{"compound": "ordered Hf₀.₅Zr₀.₅O₂", "space_group": "No. 4", "system": "W at the Zr position, ordered alloy", "method": "DD-RSH-CAM", "nearest-neighbor W-O distance (charge state +2) [angstrom]": 1.80, "off-center distance of the W dopant, charge state +2 [angstrom]": 0.04, "nearest-neighbor W-O distance (charge state +1) [angstrom]": 1.92, "off-center distance of the W dopant, charge state +1 [angstrom]": 0.04, "nearest-neighbor W-O distance (charge state 0) [angstrom]": 2.03, "off-center distance of the W dopant, charge state 0 [angstrom]": 0.05}
{"compound": "O2 Zr1", "space_group": "No. 137", "system": "W at the Zr position", "method": "HSE06", "nearest-neighbor W-O distance (charge state -4) [angstrom]": 1.92, "off-center distance of the W dopant, charge state -4 [angstrom]": 0.71}